Calculated properties

According to transition-state theory on RPBE//r2SCAN+rVV10, the etch step (*O)SiF3 + CF3(g) → *OCF3 + SiF3(g) (CF3• breaking the last Si-O back bond, from the O side; once the site has reacted with 1 HF) on amorphous SiO2 with 4.1 F/nm² (starting geometry around one Si atom: Si-F bonds of 1.56, 1.56 and 1.57 Å, Si-O bond of 1.60 Å, in a cell of 1.45 nm²) (remark: r2SCAN+rVV10 missed its lab check on barriers; one patch of a glass that a learned potential made; one site of one small amorphous model; semilocal DFT tends to lower or remove radicals' barriers; the surface is metastable, as it has a lower form) has a lg(r/s⁻¹) per free surface site at 25 °C, starting from the gas at a pressure of 1 Torr of -41.7, a lg(r/s⁻¹) per free surface site at 250 °C, starting from the gas at a pressure of 1 Torr of -23.1 and a lg(r/s⁻¹) per free surface site at 600 °C, starting from the gas at a pressure of 1 Torr of -13.1.
According to r2SCAN molecular dynamics, one impact of a neutral 15 eV Ar atom on clean amorphous Al2O3 surface (projectile launched perpendicular to the surface, aimed to miss oxygen 0.6 Å deep by 0.79 Å and aluminum 1.2 Å deep by 0.88 Å, 0 K substrate, depths taken from the highest host atom, negative above it) (remark: the total energy wasn't well conserved; one trajectory, not a mean; a learned potential made the glass) has a potential energy change at 1.3 fs of -0.02 eV, a potential energy change at 8.9 fs of 0.12 eV, a potential energy change at 16.7 fs of 1.41 eV, a potential energy change at 25.4 fs of 5.00 eV, a potential energy change at 34.2 fs of 8.93 eV and a potential energy change at 46.5 fs of 6.44 eV.
According to HISS, the H–Ba complex (H_i–Ba_Hf) in m-hafnium(IV) oxide (N↑ − N↓ equivalent to 0 μB at q = +1 and 1 μB at q = 0) (remark: a lower electronic state was found; one charge is never the lowest (negative U); such values missed their lab check) has a Franck–Condon shift dFC in charge state +1, from the geometry of charge state 0 of 2.81 eV, a Huang–Rhys S of the final charge state +1 after a vertical transition at the geometry of charge state 0 of 54, an effective mode energy in charge state +1, one-dimensional +1/0 configuration coordinate of 50 meV, a Franck–Condon shift dFC in charge state 0, from the geometry of charge state +1 of 4.41 eV, a Huang–Rhys S of the final charge state 0 after a vertical transition at the geometry of charge state +1 of 130 and an effective mode energy in charge state 0, one-dimensional +1/0 configuration coordinate of 32 meV.
According to rev-vdW-DF2, the band of the Si-H stretch of SiH3 bonded to Si (one mode per cell) at the reacting site after the step Si2H6(g) → Si2H5* + H* (at two neighbouring top atoms (bare Si and bare Si)) on Si(111) with adsorbed H covering the rest of the surface (slab model with a cell area of 1.2 nm²) (remark: the product may have lower forms) has a harmonic wavenumber of 2148 1/cm.
According to r2SCAN+rVV10, the band of the bend of CH bonded to two C and Ir (the 3rd highest in wavenumber of 6 such; one mode per cell) at the reacting site after the step Pt(MeCp)Me3 → Pt(MeCp)Me2* + Me* on bare Ir(111) surface (slab model with a cell area of 1.0 nm²) (remark: not checked against measurements; other bonds also changed, which the equation doesn't show; the product may have lower forms) has an infrared intensity I⊥ (per cell, field perpendicular to the surface plane) of 0.1 km/mol.
At the r2SCAN+rVV10 level, antipolar orthorhombic (Pbca) HfO2 with Y on 6.25% of the cation sites and H on 3.12% of the anion sites (stress-free, one quasi-random Hf30Y2O62H2 cell) (remark: not checked against measurements) shows a total energy difference with respect to the polar Pca2_1 polymorph of -15.7 meV per formula unit.
At the level of a collision-limit estimate on ωB97M(2)//PBE0-D3(BJ), the gas-phase reaction Zr(SiMe3)(OMe)3 → Zr(OMe)3 + SiMe3 (remark: not checked against measurements) shows a log10 of an upper bound on the high-pressure rate constant in s⁻¹ at 400 °C of 0.2.
At the r2SCAN ΔSCF on r2SCAN+rVV10 geometries level, a C atom (bonded to 3 H and Al; one of 2 alike) of intact adsorbed AlMe2Cl on AlN(10-10) with one OH adsorbed at each top-layer Al site and one H at each top-layer N site (areal coverage of 1.08 per square nanometer) (remark: not checked against measurements; the surface is metastable, as it has a lower form) shows a ΔEB(C 1s) relative to gaseous Me2AlCl (reference C bound to 3 H and Al) of -2.07 eV, an initial-state C 1s CLS vs. C bonded to 3 H and Al in gas-phase AlMe2Cl of -1.22 eV and a C 1s CLS final-state contribution (ref. C bonded to 3 H and Al, gaseous AlMe2Cl) of -0.85 eV.
According to HSE06, the vacancy–Mn complex (V_N–Mn_Ga) in GaN (gallium mononitride) (charge +3, spin 2, about Cs symmetry, nucleus: Mn with 3 N at 1.88 to 1.91 Å, part of the defect and with the most spin) has a Voronoi atomic spin population ρ of 3.905 electrons, a s contribution to the site's PAW-sphere spin magnetisation of 0.061 electrons, a p-projected spin magnetization within the atom's PAW sphere of 0.043 electrons and a d contribution to the site's PAW-sphere spin magnetisation of 3.622 electrons.